## Ta solute at the Σ13 (31-40)/[0001] symmetrical tilt grain boundary of hcp Ru, areal solute density 1/0.83 nm⁻²
DFT (r2SCAN) results
remark: this method missed its lab check
segregation energy from a substitutional site in bulk Ru (negative if bound) (most stable site): -0.90 eV